Calculated properties

monoclinic HfO2, La_Hf–W_Hf, charge -2, spin 3/2, about C1 symmetry, nucleus: W with 6 O at 2.03 to 2.20 Å, part of the defect and with the most spin / DD-PBE0 on HSE06 geometries (remark: transition-metal guests' couplings missed their lab check; the orbital term is left out, and may be large; the isotropic part lacks core polarization) / dipolar hyperfine constant T(¹⁸³W) (A∥ = A_iso + 2T) 1.98 MHz